Re at the Σ5 (210)[001] symmetric tilt grain boundary in fcc Cu, most stable site, one solute atom per 0.86 nm² by r2SCAN => shortest Re-Cu distance from the solute 2.61 Å, Bader charge of the Re solute 0.06 e, Hirshfeld magnetic moment of the Re solute 0.00 μB, Voronoi volume of the Re solute 13.5 Å³